Computed values

| compound | functional | energy referenced to the starting point [eV] |
|---|---|---|
| Si: silicon with 1 As and 1 B added, and 1 Si removed, in charge state +1, structure aae792 | PBEsol | -0.56 |
| SiO2: α-quartz with 2 O removed, structure 684dbd | PBEsol | -0.02 |
| HfO2: monoclinic HfO2 with 2 F and 1 Ti added, and 1 Hf and 1 O removed, structure 8775ad | PBEsol | 0.44 |
| MoS2: monolayer MoS2 with 3 H added and 1 S removed, structure 970cc3 | r2SCAN meta-GGA | -1.18 |
| GaN: GaN with 1 O and 3 H added, and 1 Ga and 1 N removed, in charge state +1, structure d2aa23 | PBEsol | -2.43 |